Calculated properties

When Sr3NiPtO6 [R-3c] is calculated with HSE06, the calculated band gap is 4.2 eV. We ran r²SCAN shifted to the HSE06 gap on Li3AgH4 [Pmn21] and found that its onset of direct absorption at 1 per μm is 3.78 eV, its calculated onset above band gap is 0.22 eV, its onset of direct absorption at 10 per μm is 4.38 eV, its direct absorption at 589 nm is 0.00 per μm and its efficiency of an ideal solar cell 0.5 μm thick by direct absorption is 0.3 %. When tetragonal La2HgGe2 [P4/mbm] is calculated with r2SCAN, the colour CIELAB (L*) is 77, the colour CIELAB (a*) is 2, the colour CIELAB (b*) is 4 and the colour CIELAB (C*) is 5. We ran r2SCAN on Ta2Co2In [P4/mbm] and found that its quadrupole coupling size (Co) is 53.7 MHz, its highest NQR line (Co) is 11.1 MHz, its field gradient Vzz (In) is 8.81 ×10²¹ V/m², its field gradient's asymmetry (In) is 0.00, its quadrupole coupling size (In) is 164 MHz and its highest NQR line (In) is 27.4 MHz.